First-principles data

compound, space group, case, functional, result
ordered MgHf0.5Ti0.5O3, "R3, no. 146", uniaxial strain ε = -1.5% along [0001], PBEsol, "energy relative to the unstrained cell 1.704 meV/atom; uniaxial stress, positive in tension -3.375 GPa"
clinosafflorite (cobalt diarsenide), -, uniaxial strain ε = +0.5% along [010], PET-OMat-S (machine-learned potential), "energy relative to the unstrained cell 0.301 meV/atom; uniaxial stress, positive in tension 1.292 GPa"
Ba2PbSe4Sr, "P2/m, no. 10", under biaxial strain of +2.25% in the (001) plane, LDA, "energy relative to the unstrained cell 6.435 meV/atom; mean in-plane stress, positive in tension 1.427 GPa"
zincblende beryllium monosulfide, -, under biaxial strain of -3% in the (001) plane, r2SCAN, "energy relative to the unstrained cell 15.64 meV/atom; mean in-plane stress, positive in tension -5.944 GPa"